hexagonal potassium antimonide | DFT-HSE06 | theoretical minimum vertical band gap: 1.000 eV [experiment: band gap = 1.1 eV (hexagonal, Na3As type, n-type)]
Hg2Mg2S3Se (Pmm2) | DFT-r2SCAN | electron effective mass: 0.16 mₑ
Cu2GeTe4Zn (I-4), -0.5% biaxial strain in the (110) plane | DFT-r2SCAN | wavenumber of the lowest-lying optical phonon at the Brillouin zone centre (negative if imaginary): 55.90 1/cm
Hf4P (Pm-3m) | MACE-MPA-0 (machine-learned potential) (remark: without LO-TO splitting) | highest phonon wavenumber at q = 0 (without LO–TO splitting): 404 1/cm